Simulation summary

Crystal; Symmetry; Method; Result
YBaTe2; No. 123; MACE-MPA-0 (machine-learned potential); "G_Hill 24.13 GPa; Young's modulus (Voigt–Reuss–Hill average) 61.14 GPa; elastic modulus C11 71.49 GPa; elastic modulus C12 46.64 GPa; elastic modulus C13 10.80 GPa; elastic modulus C33 114.3 GPa"
AlCdZnNaSe3S; No. 1; GGA-PBEsol; "G_Hill 15.28 GPa; Young's modulus (Voigt–Reuss–Hill average) 41.46 GPa; highest Γ-point phonon frequency of the simulation cell 417.9 cm-1; formation energy referenced to the Cm phases of NaCd2AlSe3S and NaZn2AlSe3S -4.042 meV atom⁻¹; VRH Poisson's ratio 0.356; longitudinal wave velocity of the polycrystalline aggregate 4.048 km/s"
BaTl2S2Se2; Cccm; MACE-MPA-0 (machine-learned potential); "G_Hill 12.69 GPa; Young's modulus (Voigt–Reuss–Hill average) 32.66 GPa; VRH Poisson's ratio 0.287; longitudinal wave velocity of the polycrystalline aggregate 2.720 km/s; polycrystalline transverse sound velocity 1.487 km/s; Debye temperature derived from elastic moduli 155.9 K"
InAl4P3Se3; No. 25; MACE-MPA-0 (machine-learned potential); "G_Hill 27.38 GPa; Young's modulus (Voigt–Reuss–Hill average) 69.94 GPa; VRH Poisson's ratio 0.277; longitudinal wave velocity of the polycrystalline aggregate 5.077 km/s; polycrystalline transverse sound velocity 2.818 km/s; Debye temperature derived from elastic moduli 323.1 K"